{"formula": "c-BN", "case": "C–C complex (C(N)–C(N)), charge +1, spin 1/2, about C2v symmetry, nucleus: B with 3 N at 1.56 to 1.57 Å and 1 C at 1.57 Å, 1.57 Å from the atom with the most spin, mean of 4 alike", "xc": "HSE06", "remark": "in a test radical the isotropic part was over 25% off the all-electron value", "¹¹B isotropic HFCC [MHz]": -7.69, "¹¹B anisotropic hyperfine constant b (A∥ = a + 2b) [MHz]": 1.14}